Computed values

The Nb-Mg pair (NbHf–MgHf) in monoclinic HfO2 (P21/c) (charge 0, spin 1/2, about C1 symmetry, nucleus: O with 3 Hf at 2.03 to 2.16 Å, 2.88 Å from the atom with the most spin) was studied in PBEsol on HSE06 geometries (remark: this charge is never the stable one), where its isotropic ¹⁷O HFCC equals -3.05 MHz, its axial component of the ¹⁷O hyperfine tensor, (A∥ − A_iso)/2 equals -7.76 MHz, its eQV_zz/h at the ¹⁷O nucleus equals -0.92 MHz and its spin density integrated over the atom's Voronoi cell equals 0.048 electrons.